{"formula": "monoclinic Ni-Pd-Au-Al compound Ni7PdAu6Al2", "sg": "C2, No. 5", "xc": "r2SCAN", "energy of mixing from Pd4Au3Al and Ni4Au3Al in the I4/mmm structure [meV/atom]": 10.09}